DFT results

Compound  Space group  System  Method  Remark  Result
RuRh$_2$Co$_2$Al$_5$  Cm, No. 8  -  optB86b-vdW  doubtful: it includes the strain energy of another functional's geometry  enthalpy of formation -0.8 eV/atom
AuCuZn$_2$  Pmmn, No. 59  (100) surface plane, 11.0 Å thick  DFT-LDA  doubtful: it includes the strain energy of another functional's geometry  surface energy per unit area 1.3 J m-2
Ag$_2$GeSSe$_2$  Cmc2$_1$, No. 36  -  DFT (PBEsol)  -  density of states within about 0.4 eV of the Fermi energy 0.111 states/eV per atom; VRH shear modulus G 14.85 GPa; Hill-averaged Young's modulus 40.81 GPa; polycrystalline Poisson's ratio ν (Hill average) 0.374; speed of sound (longitudinal, polycrystalline) 3.628 km s⁻¹; transverse elastic wave velocity in the polycrystal 1.627 km s⁻¹
Cs$_2$WOBrCl$_4$  I4mm, No. 107  -  r2SCAN meta-GGA  doubtful: the average over energy may be far from the value at the Fermi level itself, and can even change the other way  density of states within about 0.4 eV of the Fermi energy 0.298 states/eV per atom
CdHg$_3$ZnSe$_5$  Imm2, No. 44  -  DFT (PBEsol)  -  V/N 27 Å^3/atom
Hf$_2$Au$_3$Cu  -  film with its surfaces parallel to the (110) planes, thickness ≈ 7 Å, Ag substituted for the outermost Au  r2SCAN meta-GGA  -  density of states within about 0.2 eV of the Fermi energy 0.625 states/eV per atom
Au$_2$AgIn$_2$Sn  P-4m2, No. 115  neutral antisite Sn on the Ag sublattice, 24-atom supercell, referenced to the pure elements  optB88-vdW  doubtful: it includes the strain energy of another functional's geometry  defect formation enthalpy ΔH$_f$ -0.2 eV
Ti$_3$RuZn$_2$  -  film with its surfaces parallel to the (101) planes, ~9 Å thick ({310} of the parent cubic lattice), outermost Ti replaced by Nb  DFT (PBEsol)  -  calculated band-gap energy 0.0 eV
AuAsTe  Pnma, No. 62  (001) surface plane, 8.6 Å thick  mBEEF  -  calculated band-gap energy 0.0 eV
FeCoPd$_2$P$_2$  P-4m2, No. 115  substitutional Ag impurity at the Pd site, 1 in every 8 substituted  PET-MAD-S 1.6 (machine-learned potential)  -  substitution energy 1.3 eV
InNbO4  P2/c  Fe substituting for In, 1 in 4  DFT (PBEsol)  -  substitution energy 1.5 eV
MnRhCoGe  F-43m, No. 216  substitutional Ga impurity at the Co site, with 25% gallium  optB86b-vdW  -  density of states within about 0.4 eV of the Fermi energy 0.511 states/eV per atom; spin polarization near E$_F$ -3.63 %; net magnetic moment of the simulation cell (spin only) 19.31 Bohr magnetons; largest local magnetic moment (spin contribution) 3.361 Bohr magnetons
Hf4MoGe3  C2/c  Zn substituting for Ge (next to 2 Ge and 8 Hf), 1 in 12  vdW-DF3-opt1  doubtful: it includes the strain energy of another functional's geometry  substitution energy 1.0 eV
Mg$_5$Pd$_4$Ni  P4/mmm, No. 123  -  r2SCAN meta-GGA  -  cell parameter a 3.037 Å; cell parameter along the c axis 16.58 Å; theoretical density 6.580 g/cm^3; mean nearest-neighbour (NN) spacing 2.704 Å; min. internuclear distance 2.641 Å
V$_3$Ru  Fm-3m, No. 225  (110) surface plane, 6.3 Å thick  HISS  -  density of states within about 0.2 eV of the Fermi energy 0.532 states/eV per atom
Ca$_3$PbGe$_2$O$_8$  C2, No. 5  -  PBEsol0  -  calculated band-gap energy 4.9 eV
NiZn2Al6  P-62m  (10-10) surface, 6.0 Å film  HSE06 hybrid DFT  -  work function 4.5 eV
Yb5Au3  I4/mcm  neutral Au interstitial, 32-atom cell, Yb-rich  TM  doubtful: it includes the strain energy of another functional's geometry  defect formation enthalpy ΔH$_f$ 1.5 eV
HfZr2TiN4  P3m1  -  r2SCAN meta-GGA  -  density of states within about 0.4 eV of the Fermi energy 0.281 states/eV per atom
Mg$_4$ScRh$_5$  P4/mmm, No. 123  -  vdW-DF3-opt1  -  density of states within about 0.4 eV of the Fermi energy 0.572 states/eV per atom
HfZr2TaSe8  C2/m  -  DFT (PBEsol)  -  density of states within about 0.4 eV of the Fermi energy 0.323 states/eV per atom
NaBeSb  P6$_3$/mmc, No. 194  (11-20) surface plane, 4.1 Å thick  r2SCAN meta-GGA  -  surface energy per unit area 0.7 J m-2
Sn$_5$Se$_7$  C2/m, No. 12  substitutional Bi impurity at the Sn site (site 3 of 3), with 6.67% bismuth  r2SCAN meta-GGA  -  density of states within about 0.4 eV of the Fermi energy 0.287 states/eV per atom
Mg2Sn2GeO8  C2/m  (100) surface, 10.0 Å film  MACE-MPA-0 (machine-learned potential)  -  surface energy per unit area 0.7 J m-2